compound, symmetry, method, remark, E_f [eV per atom]
RhLuF6, "R-3, No. 148", PET-MAD-S 1.6+D3(BJ) (machine-learned potential), -, -3.07
TiMg2GeO6, "R3, No. 146", AM05, -, -2.62
Ta2ZrNbSi2, "Fmm2, No. 42", DFT-HSE06, -, -0.71
ZnNiPtTi, "I-4m2, No. 119", r2SCAN+rVV10, doubtful: it includes the strain energy of another functional's geometry, -0.68
Al5Pd, "I4/mcm, No. 140", PET-MAD-S 1.6 (machine-learned potential), -, -0.33
Rh3Ca2As, "R-3m, No. 166", DFT-r2SCAN, -, -0.74
HgNa2S2, "I4/mmm, No. 139", PET-OMat-S (machine-learned potential), -, -0.77
LiInS2 (lithium thioindate), "I41/amd, No. 141", DFT (LDA), doubtful: it includes the strain energy of another functional's geometry, -0.98